Calculated properties

[Ru(HO2)2(OH)2(H2O)2] in water, octahedral, triplet, ligand bound by 2 O, protonated at O ×2; ligand, in any protonation state: peroxide | B3LYP-D4/C-PCM with 12 explicit outer waters | mean Ru–O_ligand bond distance 1.933 angstrom | average Ru–OH bond length 1.966 angstrom | average Ru–OH₂ bond length 2.117 angstrom | number of hydrogen bonds accepted from the solute by outer-shell water molecules 6 | H-bond count with outer waters (solute as acceptor) 5